transition-state theory on r2SCAN+rVV10 (no better than guessing on published processes) run on bare Ru(0001) versus amorphous Al2O3 with 7.2 OH per nm², initial uptake of bis(ethylcyclopentadienyl)ruthenium after the inhibitor acetic acid (100 Pa; a full layer wherever it stays), precursor at 10 Pa (remark: this method missed its lab check on sticking probabilities; first steps on ideal surfaces, not a film's selectivity; one patch of a glass that a learned potential made; the slab has a lower form; this approach missed its lab check on selectivity; uptake on Al2O3 may be too low; uptake on Ru(0001) is rough) finished: log10(R_Ru(0001)/R_Al2O3) for uptake at 150 °C = 19.8, log10(R_Ru(0001)/R_Al2O3) for uptake at 250 °C = 16.2, log10(R_Ru(0001)/R_Al2O3) for uptake at 350 °C = 13.8
ωB97X-D3(BJ) run on gaseous Ga(SiCl2F)F2 finished: electric dipole magnitude = 2.09 D
LAK on r2SCAN geometries run on amorphous In-Ga mixed oxide with a molar In-to-Ga ratio of 1:5, O atom (bonded to 1 In and 2 Ga; 2.53 Å from the defect) at an O vacancy holding one H (charge +1; as H on metal; the missing O was bonded to 3 Ga; nearest metals Ga at 1.8 Å, Ga at 2.2 Å, Ga at 2.3 Å, Ga at 2.8 Å and Ga at 3.4 Å) (remark: such values missed their lab check; a learned potential made the glass) finished: ¹⁷O C_Q = 4.24 MHz
HSE06-D3//r2SCAN+rVV10 run on TiI4 adsorbed on amorphous HfO2 with 6.7 OH per nm², coverage 0.84 per nm², intact (remark: not checked against measurements; one small patch, and a learned potential made the glass) finished: adsorption energy, negative when adsorption is favourable = -2.72 eV
rev-vdW-DF2 with spin-orbit coupling run on AbbA BccB-stacked parallel GaS bilayer, site letters run upward through the stack, cations lowercase and anions uppercase (remark: not checked against measurements) finished: calculated band-gap energy = 2.04 eV
rev-vdW-DF2 run on Cl in place of one Al atom 2.2 Å below the Al/Rh-terminated RhAl(110) surface finished: h_Cl above the clean-surface top atomic plane = -1.79 Å, Cl displacement from the ideal lattice site = 0.39 Å, shortest Cl–Rh distance = 2.28 Å, Bader charge on Cl = -0.41 e, maximum host-atom displacement Δr_max = 0.16 Å
optB88-vdW//rev-vdW-DF2 run on the reaction Me-amd* + O* → CH3NC(CH3)NCH2* + OH* on Ru(10-11), Me-amd: N,N'-dimethylacetamidinate (remark: not checked against measurements) finished: reaction energy E_rxn, non-interacting separate adsorbates = 0.30 eV
ωB97X-D3(BJ) run on gaseous SbF5, name: antimony pentafluoride finished: shortest center-to-ligand Sb-F distance = 1.850 Å, longest center-to-ligand Sb–F distance = 1.860 Å, smallest angle subtended at antimony by two bonded fluorine atoms = 90 deg, θ_max(F–Sb–F) = 180 deg
r2SCAN on PBEsol geometries run on Al4Ca [I4/mmm, #139], random substitution of calcium by aluminum, defect-to-lattice-site ratio 6.0:100, corresponding to 30% of the calcium positions (remark: the lattice partly rebuilt itself on relaxing; a cell changed shape, which a film might not allow) finished: N(E_F) = 0.37 states/(eV atom)
rev-vdW-DF2//r2SCAN+rVV10 run on NH3 adsorbed on the (0001) face of β-Si3N4 carrying 6.0 × 10¹⁴ cm⁻² OH and 6.0 × 10¹⁴ cm⁻² NH, adsorbed as the whole molecule, 0.67 per square nanometre (remark: not checked against measurements; the surface is metastable, as it has a lower form) finished: adsorption energy, negative when adsorption is favourable = -0.66 eV
r2SCAN on r2SCAN+rVV10 geometries run on SiO2(101) (α-cristobalite, single SiOH: 4.9 nm⁻²), Al atom (bonded to 3 C, and to O of the surface) of intact adsorbed Al(iBu)3, surface coverage 0.61 nm⁻² finished: ground-state Bader charge of Al = 2.29 e, Q_Bader of Al (final state, incl. core-hole charge) = 2.33 e, extra electrons in the adsorbate's Bader volumes with the core hole relative to the ground state (overestimate of charge transfer) = 0.11
DFT-PBEsol run on polar orthorhombic (Pca21) HfO2 with Mg on 3.12% of the cation sites and compensating vacancies on 1.56% of the O sites, (111) film at +2% biaxial strain, one quasi-random Hf31MgO63 cell (remark: not checked against measurements) finished: a = 5.271 Å, unit-cell edge b = 5.060 Å, unit-cell dimension along the c axis = 5.081 Å
r2SCAN+rVV10 run on clean Si(001)-(2×1) surface, reaction Si2H6(g) → Si2H5* + H* (dissociative adsorption) at the two atoms of one dimer (bare Si and bare Si), 2.36 nm² surface cell finished: transition-state interatomic distance of the Si–Si bond made in the reaction = 2.93 Å, d(H–Si) at the TS (bond formed) = 1.62 Å, TS bond length of the Si–H bond that is cleaved = 1.69 Å, lower bound on the magnitude of the imaginary frequency at the transition state = 136 1/cm
r2SCAN+rVV10 run on TiN(100), initially unterminated, after 2.8 N/nm² were exchanged for 3 Cl each, 0.71 nm² surface cell (remark: a rebuilt layer, which a real surface needn't reach) finished: q_Ti from Bader analysis before modification, averaged over surface Ti that will bond to 1 added Cl = 1.83 e, mean net atomic charge (Bader) after modification, surface Ti with 1 added Cl neighbours = 1.78 e, mean Ti–N back-bond length before modification, for back bonds that stay intact, surface Ti bonded to 1 of the added Cl = 2.092 Å, final mean length of surviving Ti–N back bonds at surface Ti coordinated by 1 added Cl = 2.077 Å
harmonic transition-state theory on RPBE//rev-vdW-DF2 run on reaction MoO2(acac)2* + O* → MoO2(acac)* + CH3C(O)2CHC(CH3)O* on Mo(321), acac: acetylacetonate (remark: the barrier may be far too high, as the path may not begin at the reactant's lowest pose; only an estimate, as no saddle converged) finished: log10 of the forward rate constant in s⁻¹ at 200 °C, per site at unit coverages = -10.3, log10 of the forward rate constant in s⁻¹ at 300 °C, per site at unit coverages = -6.4, log10 of the forward rate constant in s⁻¹ at 400 °C, per site at unit coverages = -3.6, log10 k_b (s⁻¹ per site, unit coverages) at 300 °C = -10.4
DFT-r2SCAN run on amorphous InGaZnO4 cooled from the melt at 270 K/ps, In atom (bonded to 6 O; 3.06 Å from the defect) at an O vacancy holding one H (charge +1; as H on metal; the missing O was bonded to 1 In, 1 Ga and 1 Zn; nearest metals Ga at 2.0 Å, In at 2.1 Å, Zn at 2.7 Å, In at 3.1 Å and Ga at 3.4 Å) (remark: such values missed their lab check, which had only other elements; a learned potential made the glass) finished: C_Q(¹¹⁵In) = 167 MHz, asymmetry parameter η of the electric field gradient tensor = 0.40
DFT-PBEsol run on anatase TiO2 with 2 B for Ti and 1 O vacancy in 12 formula units, lowest arrangement found, stress-free, space group P1, the ideal anatase cell's axes a ≤ b (remark: not checked against measurements; an anion lies between two sites, so this means little; the cell is polar, so this may be a frozen ferroelectric's response; includes local shifts around the defects) finished: ionic polarization calculated from formal charges = 27.0 μC cm⁻²
ωB97M-V//r2SCAN+rVV10 run on ScF3(100) at its sixfold site, reaction Sc* + 3 F* + 3 Hacac(g) → Sc vacancy + Sc(acac)3(g) + 3 HF(g) at a top Sc atom (originally bonded to 6 F), 1.62 nm² cell (remark: r2SCAN+rVV10 missed its lab check on which materials etch; includes a rearrangement of the surface; the vacancy's form may be peculiar to r2SCAN+rVV10) finished: ΔE_overall per atom removed = 3.08 eV
rev-vdW-DF2 run on S-site vacancy in a freestanding monolayer of the 1T polytype of PtS2 (remark: such values missed their lab check) finished: transition level ε(-1/-2) measured from the VBM = 2.61 eV, transition level ε(-1/-2) measured down from the CBM = -0.85 eV, absolute (-1/-2) transition level (vacuum level = 0) = -3.95 eV
B2GP-PLYP-D3(BJ)//ωB97X-D3(BJ) run on gas-phase dissociative electron attachment e⁻ + Hf(MeCp)2(OMe) → Hf(MeCp)2⁻ + OCH3 (remark: not checked against measurements) finished: thermochemical reaction threshold ΔE(0 K) = 5.00 eV
rev-vdW-DF2 run on cluster of 2 Ni atoms on freestanding single-layer MoS2 with one S vacancy per 16 top-layer S sites, most stable configuration found, no reaction with the surface (remark: the same calculation in r2SCAN+rVV10 missed its lab check; each separated part has a vacancy of its own) finished: binding energy per atom relative to isolated adatoms (positive = bound) = -0.56 eV, detachment energy of one atom to an isolated adatom = -1.11 eV
RPBE run on diffusion of the interstitial O in bulk θ-CuAl2 (remark: not checked against measurements) finished: migration energy barrier = 1.07 eV
PBE0-D3(BJ)/SMD//B3LYP-D4 with no outer waters and a literature proton hydration energy run on aqueous half-reaction [Pt(OH)4(H2O)2] + 2 e⁻ ⇌ [Pt(OH)4]²⁻ + 2 H2O (remark: the same calculation in ωB97M-V/SMD missed its lab check; the method's mean absolute error on like measurements is 0.38 V) finished: standard reduction potential on the SHE scale = 0.32 V
DD-PBE0 on HSE06 geometries run on cubic diamond (carbon), C–C defect pair (C_i–C_i), charge -1, spin 1/2, about C1 symmetry, nucleus: C with 3 C at 1.49 to 1.54 Å, with the most spin finished: ¹³C Fermi contact term a = 232 MHz, dipolar part of the ¹³C hyperfine interaction, (A∥ − A_iso)/2 = 35.7 MHz, spin density integrated over the atom's Voronoi cell = 0.328 electrons
PBE0-D3(BJ)/SMD//B3LYP-D4 run on the aqueous cleavage of the Si-C bond of Si(OSiH3)3-CH3 (a cluster model of a low-k organosilicate) by water (helped by NH3), 3 further explicit waters, etchant at 1 mol/L, associative path (remark: this method missed its lab check; the change with temperature is unreliable) finished: base-10 logarithm of the per-bond Eyring rate in s⁻¹ at 80 °C and an etchant concentration of 1 mol L⁻¹ = -13.5
ωB97M-V//r2SCAN+rVV10 run on hydroxylated monoclinic ZrO2(-111) with 4.5 bridging OH nm⁻², reaction Hf(NEtMe)4 → Hf(NEtMe)3* + NEtMe* (with further changes of bonds; Hf(NEtMe)4 = tetrakis(ethylmethylamido)hafnium), 1.33 nm² supercell (remark: not checked against measurements; other bonds change too) finished: reaction energy to the adsorbed products relative to the separated reactants (annealed surface) = -4.85 eV
ωB97M-V//ωB97X-D3(BJ) run on gas-phase dissociation Hf(NMe2)2(OH)2⁺ → Hf(NMe2)(OH)2 + NMe2⁺ (remark: not checked against measurements; a ground state's spin is unsure; the ion is taken intact, though it has a lower isomer) finished: ΔE of dissociation at 0 K = 5.67 eV
DFT-r2SCAN run on amorphous In-Ga-Zn oxide (In:Ga:Zn = 2:1:1), In atom (bonded to 4 O at 2.06 to 2.24 Å), defect-free, quenched sample 2 (remark: such values missed their lab check, which had only other elements; a learned potential made the glass) finished: C_Q(¹¹⁵In) = 308 MHz, asymmetry parameter η of the electric field gradient tensor = 0.89
r2SCAN+rVV10 run on Ti(0001) with 5.1 Cl per nm² on its terrace, etch step *TiCl2 + *Cl → TiCl3(g) (the Ti is an adatom, and takes Cl from the terrace), 1.19 nm² cell (remark: not checked against measurements; r2SCAN+rVV10's magnetism here may be an artefact; the open-shell product is less sure; the product is barely a minimum) finished: product desorption energy = 4.67 eV
ωB97X-D3(BJ) run on addition channel of the gas-phase MoOCl4 + BCl3 reaction leading to Mo(BCl2O)Cl5 finished: S(TS) − ΣS(isolated starting reactants) at 298 K and 1 bar for step 1 of 2 on the singlet path = -171.9 J/(mol K), ΔZPE‡ relative to separated reactants (singlet path, step 1 of 2) = 1.0 kJ mol⁻¹
ωB97M-V//ωB97X-D3(BJ) run on gaseous SiF3(OMe), name: trifluoro(methoxy)silane (remark: the ion is at best metastable) finished: Si-centred 3s character of the orbital holding the additional electron in the structurally relaxed anion = 31 %, Si-centred 3p character of the orbital holding the additional electron in the structurally relaxed anion = 27 %, F-centred 2p character of the orbital holding the additional electron in the structurally relaxed anion = 12 %, O-centred 2p character of the orbital holding the additional electron in the structurally relaxed anion = 11 %, contribution from outside the free atoms' occupied shells to the extra electron's orbital in the optimised anion = 13 %, rms radius of the added electron's orbital at the anion equilibrium geometry = 1.8 Å
ωB97M-V//ωB97X-D3(BJ) run on the gas-phase dissociation TiEtCl2 → TiCl2 + C2H5 (remark: not checked against measurements) finished: BDE(0 K) = 2.30 eV